Computed values

At the PET-OMAD-S (machine-learned potential) level, InTlK2Cl8 (I-4) shows a V/N of 29.9 Å3/atom.
At the HSEsol level, La2Cu2GeGa (P-6m2) shows a theoretical electronic band gap of 0.00 eV.